Computed values

r2SCAN meta-GGA predicts that ordered Ba0.5Sr0.5Ge (Pmc21, orthorhombic) has a lightness (L*) of 71, a CIE a* of 4, a CIELAB b* of -3 and a metric chroma C*_ab of 5. r2SCAN meta-GGA gives Au2AgSn (Pmmn, orthorhombic) a formation enthalpy of -0.04 eV atom⁻¹.